| Formula | Symmetry | System | experiment | Method | Computed band-gap energy [eV] |
|---|---|---|---|---|---|
| Ti2Nb3N5(001) surface | C2/m | 14.5-Å-thick slab | - | r2SCAN+D3(BJ)-ATM | 0.00 |
| AgCu7(100) surface | I4/mmm | 3.7-Å-thick slab | - | HSE06 | 0.00 |
| Nb2IrCo3(10-10) surface | P63/mmc | 4.1-Å-thick slab | - | HSE06 | 0.00 |
| CdHgSSe(100) surface | Pmn21 | 10.6-Å-thick slab | - | PBEsol | 1.02 |
| NbWMo | I4mm | - | - | HSE06 | 0.00 |
| CoPt2Pd(11-20) surface | R-3m | 8.1-Å-thick slab | - | HSE06 | 0.00 |
| ordered In0.4Al0.6Sb | Imm2 | - | - | sX-LDA | 0.83 |
| ScHfN2(11-20) surface | R-3m | 4.8-Å-thick slab | - | HSE06 | 0.00 |
| In5GaSb6(100) surface | C2 | 20.5-Å-thick slab | - | HISS+SOC | 0.86 |
| Ti3MnCr4 | Im-3m | - | - | mTASK | 0.00 |
| Sr4S3(10-11) surface | R-3m | 10.9-Å-thick slab | - | HSE06 | 0.00 |
| YHfPt4Ga2(11-20) surface | P-6m2 | 8.6-Å-thick slab | - | HISS | 0.00 |
| La3PSe2(001) surface | Immm | 6.4-Å-thick slab | - | LDA | 0.00 |
| CPb3 | Pmmn | - | - | HSE06 | 0.00 |
| CaNiGe(100) surface | P4/nmm | 10.3-Å-thick slab | - | HISS | 0.00 |
| CaScSe2(100) surface | P4/nmm | 7.9-Å-thick slab | - | HSE06 | 0.00 |
| Ti5Sb3 | - | (101) film, about 7 Å thick, with Hf for the outermost Ti | - | HSE06 | 0.00 |
| NbIr(001) surface | Pmma | 4.8-Å-thick slab | bulk NbIr (phase not stated): band gap 0 eV (a metal, no gap) | HSE06 | 0.00 |
| Rh2PtIn | I4/mmm | (100) surface, 8.0 Å film | - | HSE06 | 0.00 |
| AgTeF6(001) surface | Fm-3m | 8.6-Å-thick slab | - | HSE06 | 0.00 |
| gallium phosphide | R-3m | - | GaP (zincblende, F-43m): band gap 2.25 eV (300 K) | HSE06 | 1.44 |
| Nb4TeSe3S4 | Pm | - | - | SCAN+rVV10 | 0.00 |
| Ti6ZnGa | Pm-3 | - | - | r2SCAN | 0.00 |
| potassium monophosphide(100) surface | P212121 | 9.0-Å-thick slab | - | HISS | 0.38 |